Calculations on ZnCd₂Mg₂S₅ in Imm2, #44 with HSE yield a theoretical E_gap of 3.06 eV.

With r²SCAN, we obtain for W₂Ta₃N₅ in P-6m2, #187 a lattice parameter a of 2.910 Å and a cell length c of 14.36 Å.

Calculations on the (010) face of Al₃Ga₂P₃Sb₂ in Imm2, #44 (10.1 Å film) with TASK yield a CBM depth below vacuum of 4.07 eV.

With rev-vdW-DF2, we obtain for the (100) face of PdLaGe₂Si in I4mm, #107 (6.7 Å film) a WF of 4.12 eV.

With MACE-MPA-0 (machine-learned potential), we obtain for Co₂Fe₃Mn₉Ge₂ in Pm, #6 a polycrystalline shear wave velocity of 2.759 km/s and a Debye temperature derived from elastic moduli of 401.9 K.

With r²SCAN+SOC, we obtain for the (001) surface of GaO in P41212 (11.2 Å film) a WF of 5.39 eV.

As measured, WN (phase not stated) has a work function of 5 eV (capacitor top electrode material). With GGA-PBEsol, we obtain for the (110) face of NbO-type WN (9.6 Å film) a WF of 3.70 eV.

Calculations on a neutral Ag vacancy (site 3 of 6) in Ag15In4Bi in P4/mmm (40-atom cell, from the pure elements) with GGA-PBEsol yield a ΔEf of 0.71 eV.